[DFT (r2SCAN)] K6PdF12 (R-3): total magnetic moment per atom = 0.1 μ_B/atom